Simulation summary

| Formula | Space group | Case | Method | Remark | Result |
|---|---|---|---|---|---|
| TaHg3 | P-6m2, hexagonal | - | HSE06 | - | Debye temperature (elastic) 189.2 K |
| Ti2SiMoC4 | C2/m | - | GGA-PBEsol | - | N(E) within ~0.2 eV of E_F 0.305 states/eV per atom; G_Hill 188.2 GPa; VRH Young's modulus 461.8 GPa; Poisson's ratio from the Hill-averaged bulk and shear moduli 0.227; polycrystalline longitudinal elastic wave velocity v_l 9.587 km/s; transverse wave speed c_T in a polycrystalline solid 5.697 km/s |
| LiOsI6 | R-3m, rhombohedral | at 1 GPa | MGGAC | doubtful: the cells may be in different spin or electronic states, so their differences needn't come from the stated change | net magnetic moment μ 0.38 μB per atom |
| TiTa3Nb2Ru6 | P4mm, tetragonal | - | GGA-PBEsol | - | elastic modulus C33 350.3 GPa; elastic modulus C44 81.83 GPa; Poisson's ratio from the Hill-averaged bulk and shear moduli 0.344; polycrystalline longitudinal elastic wave velocity v_l 5.422 km/s; transverse wave speed c_T in a polycrystalline solid 2.645 km/s; Debye temperature (elastic) 356.3 K |